CdNi$_2$Cl$_6$, isolated sheet
functional: DFT-HSE06
calculated band gap: 4.31 eV

Sr$_2$TiSnO$_6$ (Fm-3m, #225), at 4.5 GPa
functional: vdW-DF-C09
calculated band gap: 3.31 eV